Calculated properties

compound, theory, remark, result
the reaction NH3* + O* → NH2* + OH* on Ru(10-15), harmonic transition-state theory on r2SCAN+rVV10//rev-vdW-DF2, the same calculation in rev-vdW-DF2 missed its lab check on barriers, "log10 of the site-normalized forward rate constant in s⁻¹ at unit coverages, 200 °C 2.3; log10 of the site-normalized forward rate constant in s⁻¹ at unit coverages, 300 °C 4.1; log10 of the site-normalized forward rate constant in s⁻¹ at unit coverages, 400 °C 5.3; log10 kb (s⁻¹ per site, unit coverages) at 300 °C 2.5"
formation of CH3* and C* from CH3C* on the Mo/N-terminated (001) facet of β-phase Mo2N, harmonic transition-state theory on RPBE//rev-vdW-DF2, -, "200 °C forward rate constant, log10(k/s⁻¹) 6.2; 300 °C forward rate constant, log10(k/s⁻¹) 7.6; 400 °C forward rate constant, log10(k/s⁻¹) 8.6; log10 kb (s⁻¹ per site, unit coverages) at 300 °C 5.8"
the reaction SiF3I* → SiF2I* + F* on Si/Ti-terminated C54-TiSi2(131) (axes a < b < c), harmonic transition-state theory on rev-vdW-DF2, this method missed its lab check on barriers; DFT didn't follow the whole path, "200 °C forward rate constant, log10(k/s⁻¹) 7.6; 300 °C forward rate constant, log10(k/s⁻¹) 8.4; 400 °C forward rate constant, log10(k/s⁻¹) 9.0; log10 kb (s⁻¹ per site, unit coverages) at 300 °C -8.7; log10 γ at 300 °C, γ = reaction probability per gas-surface collision -0.7"
CHCHCCH(ads) → CHCCH(ads) + CH(ads) on hexagonal MoSi2(10-11) (Si termination), harmonic transition-state theory on r2SCAN+rVV10//rev-vdW-DF2, the same calculation in rev-vdW-DF2 missed its lab check on barriers, "200 °C forward rate constant, log10(k/s⁻¹) -3.1; 300 °C forward rate constant, log10(k/s⁻¹) -0.2; 400 °C forward rate constant, log10(k/s⁻¹) 1.8; log10 kb (s⁻¹ per site, unit coverages) at 300 °C -0.8"
the reaction COH* → CO* + H* on Mo(110), harmonic transition-state theory on optB88-vdW//rev-vdW-DF2, the same calculation in rev-vdW-DF2 missed its lab check on barriers, "200 °C forward rate constant, log10(k/s⁻¹) 5.0; 300 °C forward rate constant, log10(k/s⁻¹) 6.4; 400 °C forward rate constant, log10(k/s⁻¹) 7.4; log10 kb (s⁻¹ per site, unit coverages) at 300 °C -2.3"
H2O* + Cl* -> HCl* + OH* step on the Si-terminated tetragonal WSi2(112) slab, harmonic transition-state theory on optB88-vdW//rev-vdW-DF2, the same calculation in rev-vdW-DF2 missed its lab check on barriers; a lower minimum lies just before the saddle, "log10 of the site-normalized forward rate constant in s⁻¹ at unit coverages, 200 °C 10.4; log10 of the site-normalized forward rate constant in s⁻¹ at unit coverages, 300 °C 10.6; log10 of the site-normalized forward rate constant in s⁻¹ at unit coverages, 400 °C 10.8"
the reaction Al(EtCp)(CH3)* → Al(CH3)* + (EtCp)* on Al/Ir-terminated IrAl(110), harmonic transition-state theory on optB88-vdW//rev-vdW-DF2, the same calculation in rev-vdW-DF2 missed its lab check on barriers, "200 °C forward rate constant, log10(k/s⁻¹) 10.5; 300 °C forward rate constant, log10(k/s⁻¹) 10.9; 400 °C forward rate constant, log10(k/s⁻¹) 11.2; log10 kb (s⁻¹ per site, unit coverages) at 300 °C 9.0"
surface dissociation step CH2CC* + * → CHCC* + H* on Al/Ni-terminated NiAl(110), harmonic transition-state theory on rev-vdW-DF2, this method missed its lab check on barriers, "200 °C forward rate constant, log10(k/s⁻¹) 0.9; 300 °C forward rate constant, log10(k/s⁻¹) 3.1; 400 °C forward rate constant, log10(k/s⁻¹) 4.6; log10 kb (s⁻¹ per site, unit coverages) at 300 °C 5.6"